DFT results

[HSE06 hybrid DFT] interstitial O in amorphous InGaZnO4 (cooled at 270 K/ps), at a site where it rests at charge 0 as a peroxide ion, with O bonded to Zn at 2.00 Å, In at 2.09 Å, and O bonded to In at 2.12 Å, Zn at 2.27 Å, Zn at 2.32 Å (remark: a learned potential made the glass; not checked against measurements, and a related check on crystals missed; a single hole may be bound too weakly; one site in one model; includes a lasting rearrangement of the glass): acceptor level (-1/0) below Ec = 1.36 eV, double acceptor level (-2/-1) below Ec = 0.86 eV, acceptor level (-1/0) above Ev = 0.90 eV, double acceptor level (-2/-1) above Ev = 1.40 eV